Simulation summary

[hybrid DFT (HSE06)] Sc₅Sn₃ [P6₃/mcm, no. 193], Ga at the Sn position, substituted fraction x = 1/12: average DOS within approximately ±0.4 eV of the Fermi level = 0.466 states/eV per atom